Computed values

When RbLiHfF6 [P-31c] is calculated with r²SCAN, the E_coh with spin-orbit coupling is 5.19 eV per atom. We ran r²SCAN on Pt2ZnK2O6 [C2/m] and found that its E_coh with spin-orbit coupling is 4.02 eV per atom. We ran r²SCAN on PtSiP [P21] and found that its E_coh with spin-orbit coupling is 4.99 eV per atom. When IrSCl [P3m1] is calculated with r2SCAN+rVV10, the E_coh with spin-orbit coupling is 4.30 eV per atom. When Hf(H2PO4)(PO4)·2H2O [P21] is calculated with r2SCAN+rVV10, the E_coh with spin-orbit coupling is 4.98 eV per atom. We ran r2SCAN+rVV10 on XeF4 [P21/c] and found that its E_coh with spin-orbit coupling is 1.49 eV per atom. We ran r²SCAN on Al3CuHf2 [R-3m] and found that its E_coh with spin-orbit coupling is 4.96 eV per atom. We ran r²SCAN on AlRuCrHf [F-43m] and found that its E_coh with spin-orbit coupling is 5.38 eV per atom. We ran r²SCAN on WO3 [P63cm] and found that its E_coh with spin-orbit coupling is 6.32 eV per atom. As measured, WO3 (P21/c) has a cohesive energy of 2439.8 kJ/mol (enthalpy of atomisation at 298.15 K). We ran r²SCAN on IrLi3O4 [C2/m] and found that its E_coh with spin-orbit coupling is 4.48 eV per atom. When Na2MgHf2S6 [C2/m] is calculated with r²SCAN, the E_coh with spin-orbit coupling is 4.79 eV per atom. We ran r²SCAN on PtK2 [Fm-3m] and found that its E_coh with spin-orbit coupling is 2.24 eV per atom. We ran r²SCAN on PtLiK3O4 [C2/c] and found that its E_coh with spin-orbit coupling is 3.70 eV per atom. When IrRhCl6 [C2] is calculated with r2SCAN+rVV10, the E_coh with spin-orbit coupling is 3.38 eV per atom. When WLu2O6 [C2/c] is calculated with r²SCAN, the E_coh with spin-orbit coupling is 6.92 eV per atom. When TaNa4N3 [Ibca] is calculated with r²SCAN, the E_coh with spin-orbit coupling is 3.90 eV per atom. We ran r²SCAN on Pt2NiHf [P4/mmm] and found that its E_coh with spin-orbit coupling is 6.17 eV per atom. When Cu2WO4 [P-1] is calculated with r²SCAN, the E_coh with spin-orbit coupling is 5.30 eV per atom. We ran r2SCAN+rVV10 on TaNaRb2S4 [P-1] and found that its E_coh with spin-orbit coupling is 4.31 eV per atom. We ran r2SCAN+rVV10 on C6H18Cl4P2W [P21/c] and found that its E_coh with spin-orbit coupling is 3.90 eV per atom. We ran r²SCAN on OsCa2K3O6 [C2/m] and found that its E_coh with spin-orbit coupling is 4.73 eV per atom. When Zr6OsCl15 [Im-3m] is calculated with r2SCAN+rVV10, the E_coh with spin-orbit coupling is 4.85 eV per atom. We ran r2SCAN+rVV10 on OsN5H12OCl3 [I4mm] and found that its E_coh with spin-orbit coupling is 3.63 eV per atom. We ran r²SCAN on Rh2PtNa2O6 [C2/m] and found that its E_coh with spin-orbit coupling is 4.35 eV per atom. We ran r2SCAN+rVV10 on PtN2O6 [P21/c] and found that its E_coh with spin-orbit coupling is 3.88 eV per atom. We ran r²SCAN on PtRb2F6 [P-3m1] and found that its E_coh with spin-orbit coupling is 3.73 eV per atom. When RhPt2Cu [I4/mmm] is calculated with r²SCAN, the E_coh with spin-orbit coupling is 4.95 eV per atom. When TaPCl10 [P-1] is calculated with r2SCAN+rVV10, the E_coh with spin-orbit coupling is 3.31 eV per atom. When Nb6HfCl18 [R-3] is calculated with r2SCAN+rVV10, the E_coh with spin-orbit coupling is 4.51 eV per atom. When Ta2Ca2O7 [P21] is calculated with r²SCAN, the E_coh with spin-orbit coupling is 6.88 eV per atom. When Rb2K2IrO4 [C2/m] is calculated with r²SCAN, the E_coh with spin-orbit coupling is 3.69 eV per atom. When IrMgLiH6 [P-43m] is calculated with r²SCAN, the E_coh with spin-orbit coupling is 3.11 eV per atom.